DFT results

With LDA, we obtain for Tl2HgBr4 in C2/m a computed smallest direct gap of 1.822 eV.
With r²SCAN+D3(BJ), we obtain for a neutral missing Pd atom in Li2PdSb in F-43m (simulation box of 32 atoms) a density of states within about 0.4 eV of the Fermi level of 0.308 states/eV per atom.
With HSE06, we obtain for neutral H in an interstitial position in alpha-Na3SbS4 (32-atom cell, μ_i = μ_i(pure element)) a defect formation energy of 0.95 eV.
With r²SCAN+rVV10, we obtain for In-site Hg in LiInPb2O6 in R3 (1 in every 4 substituted) a substitution energy of 5.16 eV.